DFT results

Within r2SCAN+rVV10, Na2ZnS2 (Ibam) is found to have a mass density of 2.84 g/cm3, an energy above the convex hull of competing phases of 13 meV/atom and a cohesion energy of 3.19 eV atom⁻¹.
Within r2SCAN, K4Cu4AlF15 (P21/m) is found to have a mass density of 3.77 g/cm3, an energy above the convex hull of competing phases of 19 meV/atom and a cohesion energy of 4.11 eV atom⁻¹.
Within r2SCAN, RbTaF6 (Fm-3m) is found to have a mass density of 3.00 g/cm3, an energy above the convex hull of competing phases of -32 meV/atom and a cohesion energy of 5.24 eV atom⁻¹.
Within r2SCAN+D4, Hg3O2I (C2/m) is found to have a mass density of 9.05 g/cm3 and an energy above the convex hull of competing phases of 45 meV/atom.
Within r2SCAN, Tl2TeCl6 (Fm-3m) is found to have a mass density of 4.76 g/cm3, an energy above the convex hull of competing phases of -42 meV/atom and a cohesion energy of 2.55 eV atom⁻¹.
Within r2SCAN, SrLaMn2O6 (R32) is found to have a mass density of 6.28 g/cm3, a cohesion energy of 5.76 eV atom⁻¹ and a density of states at the Fermi level of 0.114 per eV per atom. Experimentally, La0.5Sr0.5MnO3 (alloy, rhombohedral perovskite, R-3c) has a density of 6.24 g/cm³ (powder XRD Rietveld).
Within r2SCAN+rVV10, CsRbPdI4 (I-4m2) is found to have a mass density of 4.23 g/cm3, an energy above the convex hull of competing phases of 33 meV/atom and a cohesion energy of 2.78 eV atom⁻¹.
Within r2SCAN, spinel ZnGa2O4 (Fd-3m) is found to have a mass density of 6.18 g/cm3, an energy above the convex hull of competing phases of -54 meV/atom and a cohesion energy of 4.66 eV atom⁻¹. In experiments on ZnGa2O4 (Fd-3m), the density is 6.15 g/cm³.
IrGe (P213) was studied in r2SCAN, where its mass density equals 13.73 g/cm3, its energy above the convex hull of competing phases equals 163 meV/atom, its cohesion energy equals 5.67 eV atom⁻¹ and its density of states at the Fermi level equals 0.12 per eV per atom.
LiMgFeF6 (P312) was studied in r2SCAN+U, where its mass density equals 3.35 g/cm3 and its energy above the convex hull of competing phases equals 55 meV/atom.
Within r2SCAN, Ca2LaAg2 (P4/mbm) is found to have a mass density of 4.91 g/cm3, a cohesion energy of 2.99 eV atom⁻¹ and a density of states at the Fermi level of 0.654 per eV per atom.
Within r2SCAN, SiO2 (Cmc21) is found to have a mass density of 1.95 g/cm3, an energy above the convex hull of competing phases of 13 meV/atom and a cohesion energy of 6.46 eV atom⁻¹. Experiment gives SiO2 (hexagonal quartz-like) a density of 2.65 g/cm³. Experiment gives SiO2 (α-quartz, P3221) a cohesive energy of 1859 kJ/mol, or 6.4226 eV per atom (298 K, enthalpy of atomisation from thermochemical data).
Within r2SCAN, HoRu2Si2 (I4/mmm) is found to have a mass density of 8.58 g/cm3, an energy above the convex hull of competing phases of -169 meV/atom and a density of states at the Fermi level of 0.43 per eV per atom.
CsLiIn (I-42m) was studied in r2SCAN, where its mass density equals 3.80 g/cm3, its energy above the convex hull of competing phases equals 105 meV/atom and its cohesion energy equals 1.71 eV atom⁻¹.
Within PBEsol, LiSmSe2 (R-3m) is found to have a mass density of 5.64 g/cm3.
Ni6P (Pmmn) was studied in PBE, where its mass density equals 8.09 g/cm3, its energy above the convex hull of competing phases equals 131 meV/atom, its cohesion energy equals 4.70 eV atom⁻¹ and its density of states at the Fermi level equals 0.97 per eV per atom.
RbLiHgCl4 (I-4) was studied in r2SCAN+rVV10, where its mass density equals 3.55 g/cm3 and its cohesion energy equals 2.80 eV atom⁻¹.
Within r2SCAN+U, ScWO4 (Pmc21) is found to have a mass density of 6.25 g/cm3 and an energy above the convex hull of competing phases of 84 meV/atom.
Within r2SCAN, NdIrSi3 (I4mm) is found to have a mass density of 7.89 g/cm3, an energy above the convex hull of competing phases of -39 meV/atom and a density of states at the Fermi level of 0.27 per eV per atom.
RbIrTe2 (R-3m) was studied in PBE, where its mass density equals 7.34 g/cm3, its energy above the convex hull of competing phases equals 43 meV/atom and its cohesion energy equals 3.73 eV atom⁻¹.
Within PBE, V2OsB2 (P4/mbm) is found to have a mass density of 10.27 g/cm3, an energy above the convex hull of competing phases of 63 meV/atom, a cohesion energy of 6.96 eV atom⁻¹ and a density of states at the Fermi level of 0.71 per eV per atom.
Within r2SCAN, Li4Ni3AlO8 (C2/m) is found to have a mass density of 4.52 g/cm3, an energy above the convex hull of competing phases of 13 meV/atom, a cohesion energy of 4.81 eV atom⁻¹ and a density of states at the Fermi level of 0.16 per eV per atom.
HoHSe (P-6m2) was studied in r2SCAN, where its mass density equals 8.32 g/cm3 and its energy above the convex hull of competing phases equals -120 meV/atom.
MgFeMo2O8 (P1) was studied in r2SCAN+U, where its mass density equals 4.28 g/cm3 and its energy above the convex hull of competing phases equals 36 meV/atom.
Within r2SCAN, OsGe2 (P4/mmm) is found to have a mass density of 11.33 g/cm3, a cohesion energy of 5.17 eV atom⁻¹ and a density of states at the Fermi level of 0.14 per eV per atom. Measurements on OsGe2 (monoclinic, C2/m) find a density of 11.9 g/cm³ (X-ray density).
Hg2Au7I11 (C2) was studied in PBE, where its mass density equals 2.40 g/cm3, its energy above the convex hull of competing phases equals 17 meV/atom and its cohesion energy equals 1.93 eV atom⁻¹.
Within r2SCAN+rVV10, GdBiSe3 (R3c) is found to have a mass density of 6.66 g/cm3, an energy above the convex hull of competing phases of 70 meV/atom and a cohesion energy of 4.22 eV atom⁻¹.
Within r2SCAN, Y2MnCoSi2 (P4/nmm) is found to have a mass density of 5.26 g/cm3, a cohesion energy of 4.94 eV atom⁻¹ and a density of states at the Fermi level of 0.457 per eV per atom.
Within r2SCAN, Yb2CuAgSb2 (P3m1) (NSP calculation) is found to have a mass density of 9.17 g/cm3, a cohesion energy of 3.40 eV atom⁻¹ and a density of states at the Fermi level of 0.198 per eV per atom.
Mg3Nb2O8 (R-3m) was studied in PBE, where its mass density equals 4.01 g/cm3, its energy above the convex hull of competing phases equals 50 meV/atom and its cohesion energy equals 6.03 eV atom⁻¹.
Within r2SCAN+U, Cr3F8 (P-1) is found to have a mass density of 3.40 g/cm3.
Within r2SCAN+rVV10, Cs2KBi (P63/mmc) is found to have a mass density of 4.13 g/cm3, an energy above the convex hull of competing phases of 11 meV/atom and a cohesion energy of 1.79 eV atom⁻¹.